Computed values

HfZrTiN3 in P3m1, No. 156, +1.6% biaxial strain in the (0001) plane | r2SCAN | density of states within about 0.4 eV of the Fermi level: 0.351 states/eV per atom | energy relative to the unstrained cell: 8.656 meV/atom | mean in-plane stress, positive in tension: 7.755 GPa
ordered Sn0.25Ge0.75 in P3m1, No. 156 | PBEsol | volume: 25.7 Å³/atom
ordered Si0.5Ge0.25Sn0.25 in P-4m2, No. 115, -3% uniaxial strain along [001], other dimensions held | GFN1-xTB (tight binding) | energy relative to the unstrained cell: 7.139 meV/atom | uniaxial stress, positive in tension: -3.105 GPa
Ba2SrTi3O9 in Amm2, No. 38, -1% biaxial strain in the (001) plane | PBEsol | volume: 12.2 Å³/atom